According to r2SCAN meta-GGA, cubic HfTaRu₂ (space group Fm-3m) has an electrons per atom (filled shells, Hf 5d) of 2.9, a band centre from the Fermi level (filled shells, Hf 5d) of -3.71 eV, an electrons per atom (filled shells, Ta 5d) of 3.7, a band centre from the Fermi level (filled shells, Ta 5d) of -3.67 eV, an electrons per atom (filled shells, Ru 4d) of 7.3 and a band centre from the Fermi level (filled shells, Ru 4d) of -3.58 eV. At the r2SCAN meta-GGA level, MnCo3B4 (space group Pm) shows an electrons per atom (filled shells, Mn 3d) of 5.8, a band centre from the Fermi level (filled shells, Mn 3d) of -2.76 eV, an electrons per atom (filled shells, Co 3d) of 7.8, a band centre from the Fermi level (filled shells, Co 3d) of -2.38 eV, an electrons per atom (filled shells, B 2p) of 2.7 and a band centre from the Fermi level (filled shells, B 2p) of -5.65 eV. At the r2SCAN meta-GGA level, tetragonal FeRhPdPt (space group I-4m2) shows an electrons per atom (filled shells, Pt 5d) of 9.0 and a band centre from the Fermi level (filled shells, Pt 5d) of -3.58 eV. At the r2SCAN+rVV10 level, CsScIn2I6 (space group R3) shows an electrons per atom (filled shells, Cs 5p) of 6.0, a band centre from the valence band top (filled shells, Cs 5p) of -8.78 eV, an electrons per atom (filled shells, Sc 3d) of 1.6, an electrons per atom (filled shells, In 5s) of 1.9, a band centre from the valence band top (filled shells, In 5s) of -3.16 eV and an electrons per atom (filled shells, In 5p) of 1.1. At the r2SCAN meta-GGA level, rhombohedral Y₃Ni₈Ga (space group R3m) shows an electrons per atom (filled shells, Y 4d) of 2.4, a band centre from the Fermi level (filled shells, Y 4d) of -2.71 eV, an electrons per atom (filled shells, Ni 3d) of 8.9, a band centre from the Fermi level (filled shells, Ni 3d) of -1.90 eV, an electrons per atom (filled shells, Ga 4s) of 1.3 and a band centre from the Fermi level (filled shells, Ga 4s) of -6.86 eV. According to r2SCAN meta-GGA, orthorhombic CaEuAu₂Ge₂ (space group Imm2) has an electrons per atom (filled shells, Ge 4s) of 1.5, a band centre from the Fermi level (filled shells, Ge 4s) of -8.98 eV, an electrons per atom (filled shells, Ge 4p) of 3.2 and a band centre from the Fermi level (filled shells, Ge 4p) of -3.25 eV. At the r2SCAN meta-GGA level, tetragonal ordered Mg₀.₇₅Zn₀.₂₅Ag (space group I4/mmm) shows an electrons per atom (filled shells, Ag 4d) of 9.9, a band centre from the Fermi level (filled shells, Ag 4d) of -5.39 eV, an electrons per atom (filled shells, Zn 3d) of 10 and a band centre from the Fermi level (filled shells, Zn 3d) of -7.62 eV. At the r2SCAN meta-GGA level, monoclinic ordered Rb₂Mg₀.₅Cd₀.₅Sn (space group C2/m) shows an electrons per atom (filled shells, Rb 4p) of 6.0, a band centre from the valence band top (filled shells, Rb 4p) of -12.60 eV, an electrons per atom (filled shells, Cd 4d) of 10, a band centre from the valence band top (filled shells, Cd 4d) of -8.83 eV, an electrons per atom (filled shells, Sn 5s) of 1.7 and a band centre from the valence band top (filled shells, Sn 5s) of -6.38 eV. At the r2SCAN meta-GGA level, hexagonal NbFe₆P₄ (space group P-6m2) shows an electrons per atom (filled shells, Nb 4d) of 4.4, a band centre from the Fermi level (filled shells, Nb 4d) of -3.26 eV, an electrons per atom (filled shells, Fe 3d) of 6.9, a band centre from the Fermi level (filled shells, Fe 3d) of -2.63 eV, an electrons per atom (filled shells, P 3p) of 3.7 and a band centre from the Fermi level (filled shells, P 3p) of -5.60 eV. According to r2SCAN meta-GGA, ThCr2Si2-type BaCo2As2 (space group I4/mmm) has an electrons per atom (filled shells, Ba 5p) of 6.0, a band centre from the Fermi level (filled shells, Ba 5p) of -14.05 eV, an electrons per atom (filled shells, Co 3d) of 7.9, a band centre from the Fermi level (filled shells, Co 3d) of -2.17 eV, an electrons per atom (filled shells, As 4s) of 1.7 and a band centre from the Fermi level (filled shells, As 4s) of -11.68 eV. According to r2SCAN meta-GGA, hexagonal YAu₃Zn₂ (space group P6₃/mmc) has an electrons per atom (filled shells, Y 4d) of 2.3, a band centre from the Fermi level (filled shells, Y 4d) of -2.88 eV, an electrons per atom (filled shells, Au 5d) of 9.7, a band centre from the Fermi level (filled shells, Au 5d) of -5.06 eV, an electrons per atom (filled shells, Zn 3d) of 10 and a band centre from the Fermi level (filled shells, Zn 3d) of -7.68 eV. At the r2SCAN meta-GGA level, tetragonal Sr₂PdH₆ (space group I4/mmm) shows an electrons per atom (filled shells, Pd 4d) of 9.2, a band centre from the Fermi level (filled shells, Pd 4d) of -4.16 eV, an electrons per atom (filled shells, H 1s) of 1.4 and a band centre from the Fermi level (filled shells, H 1s) of -4.07 eV. According to r2SCAN meta-GGA, rhombohedral Ba₂Pt₆GeSb (space group R-3m) has an electrons per atom (filled shells, Ge 4p) of 2.9, a band centre from the Fermi level (filled shells, Ge 4p) of -4.29 eV, an electrons per atom (filled shells, Sb 5s) of 1.5, a band centre from the Fermi level (filled shells, Sb 5s) of -11.05 eV, an electrons per atom (filled shells, Sb 5p) of 3.7 and a band centre from the Fermi level (filled shells, Sb 5p) of -4.47 eV. At the r2SCAN+U level, tetragonal CsRbNpO₄ (space group I4mm) shows an electrons per atom (filled shells, Cs 5p) of 5.9, a band centre from the valence band top (filled shells, Cs 5p) of -7.13 eV, an electrons per atom (filled shells, Rb 4p) of 5.9, a band centre from the valence band top (filled shells, Rb 4p) of -9.84 eV, an electrons per atom (filled shells, Np 6d) of 1.7 and a band centre from the valence band top (filled shells, Np 6d) of -3.07 eV. According to r2SCAN meta-GGA, hexagonal ordered ZrZnIn₀.₅Al₀.₅ (space group P-6m2) has an electrons per atom (filled shells, In 5p) of 2.9, a band centre from the Fermi level (filled shells, In 5p) of -2.91 eV, an electrons per atom (filled shells, Al 3p) of 2.8 and a band centre from the Fermi level (filled shells, Al 3p) of -2.73 eV. At the r2SCAN+rVV10 level, monoclinic Tl₃Er₂YSe₆ (space group C2/m) shows an electrons per atom (filled shells, Tl 6s) of 1.9, a band centre from the valence band top (filled shells, Tl 6s) of -5.02 eV, an electrons per atom (filled shells, Tl 6p) of 0.9, an electrons per atom (filled shells, Er 5d) of 1.8, an electrons per atom (filled shells, Y 4d) of 1.8 and an electrons per atom (filled shells, Se 4p) of 4.7. According to r2SCAN+rVV10, monoclinic TlGeAsTe₃ (space group P2₁/m) has an electrons per atom (filled shells, Ge 4p) of 2.3, a band centre from the valence band top (filled shells, Ge 4p) of -3.84 eV, an electrons per atom (filled shells, As 4s) of 1.9, a band centre from the valence band top (filled shells, As 4s) of -10.72 eV, an electrons per atom (filled shells, As 4p) of 3.0 and a band centre from the valence band top (filled shells, As 4p) of -4.43 eV. According to r2SCAN+rVV10, tetragonal La₈GeP₅ (space group I-4) has an electrons per atom (filled shells, La 5d) of 2.1, an electrons per atom (filled shells, La 4f) of 0.2, a band centre from the Fermi level (filled shells, La 4f) of -1.87 eV, an electrons per atom (filled shells, Ge 4s) of 1.3, a band centre from the Fermi level (filled shells, Ge 4s) of -7.85 eV and an electrons per atom (filled shells, Ge 4p) of 2.9. According to r2SCAN meta-GGA, orthorhombic La₆MgSi₂ (space group Immm) has an electrons per atom (filled shells, La 5d) of 2.2, a band centre from the Fermi level (filled shells, La 5d) of -1.20 eV, an electrons per atom (filled shells, La 4f) of 0.1, a band centre from the Fermi level (filled shells, La 4f) of -0.97 eV, an electrons per atom (filled shells, Si 3p) of 2.9 and a band centre from the Fermi level (filled shells, Si 3p) of -1.98 eV. At the r2SCAN+rVV10 level, monoclinic Ac₄AuS₇ (space group C2/m) shows an electrons per atom (filled shells, Au 5d) of 9.3, a band centre from the Fermi level (filled shells, Au 5d) of -4.88 eV, an electrons per atom (filled shells, Ac 6d) of 1.7, an electrons per atom (filled shells, Ac 5f) of 0.4, a band centre from the Fermi level (filled shells, Ac 5f) of -2.76 eV and an electrons per atom (filled shells, S 3p) of 4.6. At the r2SCAN+U level, orthorhombic CeY₂PuO₈ (space group Pmmm) shows an electrons per atom (filled shells, Ce 5d) of 1.4, a band centre from the valence band top (filled shells, Ce 5d) of -3.04 eV, an electrons per atom (filled shells, Ce 4f) of 0.8, a band centre from the valence band top (filled shells, Ce 4f) of -1.43 eV, an electrons per atom (filled shells, Y 4d) of 1.1 and a band centre from the valence band top (filled shells, Y 4d) of -2.87 eV. At the r2SCAN+U level, Ce2(SeO3)3 (space group Pnma) shows an electrons per atom (filled shells, O 2p) of 4.7 and a band centre from the valence band top (filled shells, O 2p) of -4.32 eV. At the r2SCAN+U level, tetragonal Mg₁₄NiCrO₁₆ (space group P4/mmm) shows an electrons per atom (filled shells, Ni 3d) of 8.4, a band centre from the Fermi level (filled shells, Ni 3d) of -4.50 eV, an electrons per atom (filled shells, Cr 3d) of 4.4, a band centre from the Fermi level (filled shells, Cr 3d) of -4.47 eV, an electrons per atom (filled shells, O 2p) of 5.5 and a band centre from the Fermi level (filled shells, O 2p) of -6.50 eV. At the r2SCAN+rVV10 level, orthorhombic Sr₂NpSe₄ (space group Pbam) shows an electrons per atom (filled shells, Np 6d) of 2.3, an electrons per atom (filled shells, Np 5f) of 4.0, a band centre from the valence band top (filled shells, Np 5f) of -0.61 eV, an electrons per atom (filled shells, Se 4p) of 4.9 and a band centre from the valence band top (filled shells, Se 4p) of -1.65 eV. At the r2SCAN meta-GGA level, Sr2PtP2 (space group C2/m) shows an electrons per atom (filled shells, Pt 5d) of 9.1, a band centre from the Fermi level (filled shells, Pt 5d) of -3.66 eV, an electrons per atom (filled shells, P 3p) of 4.3 and a band centre from the Fermi level (filled shells, P 3p) of -2.83 eV. According to r2SCAN meta-GGA, cubic NbPtGa (space group F-43m) has an electrons per atom (filled shells, Nb 4d) of 4.1, a band centre from the valence band top (filled shells, Nb 4d) of -2.35 eV, an electrons per atom (filled shells, Pt 5d) of 8.7, a band centre from the valence band top (filled shells, Pt 5d) of -4.32 eV, an electrons per atom (filled shells, Ga 4s) of 1.2 and a band centre from the valence band top (filled shells, Ga 4s) of -6.55 eV. According to r2SCAN meta-GGA, tetragonal ZrRh₅Ga₄ (space group P4/mmm) has an electrons per atom (filled shells, Ga 4p) of 2.1 and a band centre from the Fermi level (filled shells, Ga 4p) of -4.63 eV. According to r2SCAN meta-GGA, Sc6GeC2S3 (space group C2/m) has an electrons per atom (filled shells, C 2p) of 3.5, a band centre from the Fermi level (filled shells, C 2p) of -1.97 eV, an electrons per atom (filled shells, S 3p) of 4.8 and a band centre from the Fermi level (filled shells, S 3p) of -4.28 eV. According to r2SCAN+rVV10, Rb2CdUTe4 (space group P2/m) has an electrons per atom (filled shells, Rb 4p) of 6.0, a band centre from the Fermi level (filled shells, Rb 4p) of -11.95 eV, an electrons per atom (filled shells, Cd 4d) of 10, a band centre from the Fermi level (filled shells, Cd 4d) of -8.91 eV, an electrons per atom (filled shells, U 6d) of 2.4 and an electrons per atom (filled shells, U 5f) of 2.9. According to r2SCAN meta-GGA, La2CoRh3As4 (space group P-4m2) has an electrons per atom (filled shells, La 5d) of 2.2, a band centre from the Fermi level (filled shells, La 5d) of -2.73 eV, an electrons per atom (filled shells, La 4f) of 0.2, a band centre from the Fermi level (filled shells, La 4f) of -1.83 eV, an electrons per atom (filled shells, Co 3d) of 7.8 and a band centre from the Fermi level (filled shells, Co 3d) of -2.13 eV. According to r2SCAN meta-GGA, cubic ScNi₄Sn (space group F-43m) has an electrons per atom (filled shells, Sc 3d) of 2.0, a band centre from the Fermi level (filled shells, Sc 3d) of -2.65 eV, an electrons per atom (filled shells, Ni 3d) of 8.9, a band centre from the Fermi level (filled shells, Ni 3d) of -2.01 eV, an electrons per atom (filled shells, Sn 5s) of 1.4 and a band centre from the Fermi level (filled shells, Sn 5s) of -8.64 eV. At the r2SCAN+rVV10 level, NaCl-type LaSb shows an electrons per atom (filled shells, La 5d) of 1.9, an electrons per atom (filled shells, La 4f) of 0.2, a band centre from the Fermi level (filled shells, La 4f) of -1.14 eV, an electrons per atom (filled shells, Sb 5s) of 1.5, a band centre from the Fermi level (filled shells, Sb 5s) of -8.43 eV and an electrons per atom (filled shells, Sb 5p) of 3.8.